Calculated properties

Formula; System; Theory; Remark; Activation energy from the adsorbed reactant [eV]; Transition-state energy relative to the gas-phase reactant [eV]
reaction Rh(EtCp)(chd)* → Rh(chd)* + (EtCp)* on Rh(211); chd: 1,3-cyclohexadiene; r2SCAN+rVV10//rev-vdW-DF2; "the same calculation in rev-vdW-DF2 missed its lab check; DFT didn't follow the whole path; the saddle is mainly another motion than the bond's breaking; the slab's lower magnetic state isn't used"; 0.18; -4.06